{"compound": "TiN(111), with a full layer of NH in the places of the next N", "system": "one impact of a neutral 25 eV Ar atom, incident along the normal, on a line that passes 1.44 Å from H 1.0 Å above the top and 1.54 Å from H 1.0 Å above the top, slab at 0 K", "method": "r2SCAN molecular dynamics", "remark": "one trajectory, not a mean", "max. Ar depth relative to the highest host atom (positive below, negative above) [Å]": -0.18, "shortest distance reached between the projectile and any hydrogen atom [Å]": 1.84, "shortest distance reached between the projectile and any nitrogen atom [Å]": 1.93, "shortest distance reached between the projectile and any titanium atom [Å]": 1.74, "max. recoil energy (target Ti atoms) [eV]": 5.09, "max. recoil energy (target N atoms) [eV]": 2.27}
{"compound": "vacant Ga site holding 2 added H near the interface between amorphous Al₂O₃ and the amorphous InGaZnO₄ beneath it", "system": "2.2 Å into the amorphous InGaZnO4 from interface 1", "method": "TASK", "remark": "one site in one model; one charge is only metastable; the glass itself may hold the carrier; the passivant doesn't stay bonded at the defect; includes a wider rearrangement of the stack; an unsure charge correction; the same calculation in HSE06 missed its lab check", "+5/+1 trap level above the valence band edge of amorphous InGaZnO₄ [eV]": -0.11}
{"compound": "the gas-phase dissociative ionization e⁻ + AlMe2(iPr-amd) → AlMe(iPr-amd) + CH3⁺ + 2 e⁻", "system": "iPr-amd: N,N'-diisopropylacetamidinato", "method": "PBE0-D3(BJ)//ωB97X-D3(BJ)", "remark": "not checked against measurements", "thermochemical onset at 0 K [eV]": 13.52}
{"compound": "SiTi", "space_group": "#62", "system": "migration of the S interstitial", "method": "DFT-r2SCAN", "remark": "not checked against measurements", "activation barrier for 3D migration neglecting zero-point vibrational energy [eV]": 2.24, "ZPE-corrected migration barrier for 3D diffusion [eV]": 2.22}
{"compound": "(0001) face of β-Si₃N₄ bearing 6.0 NH₂ and 6.0 NH per 100 Å²", "system": "reaction N-H* + W(NtBu)2(NMe2)2 → N-W(NtBu)(NHtBu)(NMe2)2* (addition across a double bond), 1.50 nm² cell", "method": "transition-state theory on r2SCAN+rVV10", "remark": "not checked against measurements", "log10 of the rate constant (s⁻¹) for reaction from the adsorbed state at 100 °C": -10.2, "log10 of the rate constant (s⁻¹) for reaction from the adsorbed state at 200 °C": -5.3, "log10 of the rate constant (s⁻¹) for reaction from the adsorbed state at 300 °C": -2.1, "log10 of the rate constant (s⁻¹) for reaction from the adsorbed state at 400 °C": 0.1}
{"compound": "MoOCl₄ on Si-terminated tetragonal MoSi₂(112) with 6.5 preadsorbed Cl atoms per nm²", "system": "1.24 nm² cell", "method": "rev-vdW-DF2", "remark": "this method missed its lab check on clean surfaces; the surface itself rearranges; the layer rearranges into a higher form than its reference, and a lower one may exist; an adsorbed state may be short-lived; it may split as it lands; may include a further rebuilding of the surface; it binds differently on the clean surface", "change in adsorbate binding energy from the clean surface (positive = weakened, negative = strengthened) [eV]": 1.79}
{"compound": "hydroxylated α-cristobalite SiO₂(101) (single silanols, 4.9 OH/nm²)", "system": "Sb atom (in C4H11N2Sb; bonded to 2 N, and to O of the surface) of the adsorbed product of the step O-Sb(NMe2)2* + H → O-Sb(NMe2)(NMeCH2)* + H2 (earlier: Sb(NMe2)3 binds at O-H and loses NMe2 as HNMe2), coverage 0.61 per nm²", "method": "r2SCAN ΔSCF on r2SCAN+rVV10 geometries", "remark": "its lab check passed, but had no case like this; its calibration, in a metal, may not carry over; the product may have lower forms; less sure, as electrons probably drifted into a level that the hole pulls down", "Sb 3d5/2 core-level binding energy (CLBE, from the surface's pre-adsorption vacuum level, aligned to one measured peak) [eV]": 535.62}
{"compound": "gaseous SiF3(OPh)", "system": "name: trifluoro(phenoxy)silane", "method": "G0W0@ωB97X-D3(BJ)//ωB97X-D3(BJ)", "remark": "not checked against measurements", "electron binding energy of occupied level 20, numbered downward from the highest with degenerate levels taken together [eV]": 20.4, "electron binding energy of occupied level 21, numbered downward from the highest with degenerate levels taken together [eV]": 21.1, "electron binding energy of occupied level 22, numbered downward from the highest with degenerate levels taken together [eV]": 24.0, "electron binding energy of occupied level 23, numbered downward from the highest with degenerate levels taken together [eV]": 26.8, "electron binding energy of occupied level 24, numbered downward from the highest with degenerate levels taken together [eV]": 32.7, "electron binding energy of occupied level 25, numbered downward from the highest with degenerate levels taken together [eV]": 38.0}
{"compound": "wurtzite GaN", "space_group": "P63mc", "system": "Cd on Ga's site next to Fe on Ga's site, charge -1, spin 5/2, about Cs symmetry, nucleus: Ga with 4 N at 1.90 to 1.95 Å, 3.24 Å from the atom with the most spin, mean of 2 alike", "method": "DFT-HSE06", "remark": "the isotropic part lacks core polarization", "smallest-magnitude principal value of the ⁶⁹Ga hyperfine tensor [MHz]": 4.58, "gallium-69 hyperfine parameter along the principal axis of second-strongest coupling [MHz]": 5.32, "principal value of A(⁶⁹Ga) with the greatest magnitude [MHz]": 7.49}
{"compound": "m-ZrO₂(1̄11) (hydroxylated, 4.5 bridging OH per nm²)", "system": "ordered monolayer of the silanetriol C4H12O3Si (O-H* + R-Si(OH)3 → O-Si(OH)2R* + H2O, R = butyl), 2.25 molecules per nm², 1 per cell", "method": "r2SCAN+rVV10 on rev-vdW-DF2 geometries", "remark": "not checked against measurements; the silanes aren't cross-linked; protons moved, so the layer isn't quite the equation's product; includes a rearrangement of the surface", "reaction energy per molecule relative to the uncoated surface and gas-phase molecules (negative = favorable) [eV]": -1.86}
{"compound": "Si₂₈B₆P₄O₇₅ model of BPSG with three B and two P for every 14 Si", "system": "reaction Si-O + HCl → Si-Cl + H-O of one molecule with one Si-O bond, at one 1.6 Å bond picked for a low product, with the attacked Si bonded to 4 O, and the leaving O to 1 B and 1 Si at an angle of 140° to the bond", "method": "r2SCAN on r2SCAN+rVV10 geometries", "remark": "the same calculation in r2SCAN+rVV10 missed its lab check on reaction energies; the glass is a bond-switching model", "reaction energy relative to the gas-phase molecule and the pristine glass (negative = exothermic) [eV]": -0.01}
{"compound": "Ge(100)-(2×1), with one H on each dimer atom", "system": "etch step (*Ge)2(*GeH)GeH + NF2(g) → (*Ge)2(*GeH)Ge• + NHF2(g) (NF2• taking H), 1.28 nm² cell", "method": "transition-state theory on HSE06-D3(BJ)//r2SCAN+rVV10", "remark": "this method missed its lab check on barriers; semilocal DFT tends to lower or remove radicals' barriers", "log₁₀[r(1 Torr, 25 °C)/s⁻¹] for reaction from the gas phase (r per free site)": -1.9, "log₁₀[r(1 Torr, 250 °C)/s⁻¹] for reaction from the gas phase (r per free site)": 0.0, "log₁₀[r(1 Torr, 600 °C)/s⁻¹] for reaction from the gas phase (r per free site)": 1.3, "log10 of the rate constant in s⁻¹ for reaction from the adsorbed state at 25 °C": 6.4}
{"compound": "C on Si's site with added F near the interface of nitrided SiO2 on the polar faces of 4H-SiC", "system": "5.8 Å into the 4H-SiC from interface 1, the Si face, (0001), of 4H-SiC against nitrided SiO2", "method": "DFT-HSE06", "remark": "one site in one model; not checked against measurements", "dissociation energy to interstitial F 7.3 Å inside the 4H-SiC, Fermi level at the top of the 4H-SiC valence band [eV]": 1.24, "F trapping energy relative to the F interstitial 7.3 Å into 4H-SiC (positive = bound), E_F at the gap center of 4H-SiC [eV]": 0.17, "binding energy of F (positive for bound) referenced to the F interstitial 7.3 Å deep in 4H-SiC, E_F at the conduction-band minimum of 4H-SiC [eV]": -0.37}
{"compound": "polar orthorhombic HfO₂ (space group Pca2_1) with 9.38% of the cations replaced by Sc and 9.38% by V", "system": "stress-free, one quasi-random Hf26Sc3V3O64 cell, uniform polarization reversal with oxygen crossing the cation planes, through Pbcm", "method": "r2SCAN+rVV10", "V_TS per cation [Å³]": 31.82, "calculated energy gap (at the transition state) [eV]": 2.0}
{"compound": "IrH(PF₃)₄(a) → IrH(PF₃)₃(a) + PF₃(a) on phosphorus-precovered iridium (111) at 5.0 P nm⁻²", "system": "1.61 nm² cell", "method": "harmonic transition-state theory on RPBE//rev-vdW-DF2", "remark": "the reactant is unbound in this method, so this means little", "decadic logarithm of the forward rate coefficient in s⁻¹ at 200 °C": -2.4, "decadic logarithm of the forward rate coefficient in s⁻¹ at 300 °C": 0.3, "decadic logarithm of the forward rate coefficient in s⁻¹ at 400 °C": 2.2}
{"compound": "CoSi", "space_group": "#198", "system": "free-standing (110) slab, 0.62 nm thick,, 12 atomic layers, both faces Si-terminated and cut 0.58 Å above the next Co/Si layer, with 3.7 N atoms/nm² adsorbed in an ordered layer on the top face, 300 K, current along [1-10]", "method": "PBEsol on rescaled r2SCAN geometries", "remark": "not checked against measurements; functionals differ widely on its moments", "ballistic conductance divided by width (G_b/W) [G₀/nm]": 3.08, "ballistic electrical conductance divided by cross-section area [×10¹⁵ S/m²]": 0.385, "conductance per unit cross section relative to bulk in the ballistic limit": 5.06, "fraction of bulk conductivity at the same constant scattering time": 4.65, "percentage of ballistic conductance carried by majority-spin electrons [%]": 58, "ballistic conductance relative to the clean film along the same crystal direction": 0.978}